With DFT-HSE06, we obtain for BaZrSe3 in Pm-3m a theoretical band gap of 0.7 eV. With DFT-HSE06, we obtain for CrPbLiO$_4$ in Imma a theoretical band gap of 2.3 eV. Calculations on Heusler Co$_2$MnTi in Fm$\bar{3}$m with DFT-r2SCAN yield a theoretical band gap of 0.0 eV. With DFT-HSE06, we obtain for Mn$_2$CuPbCl$_8$ in Cmmm a theoretical band gap of 1.6 eV.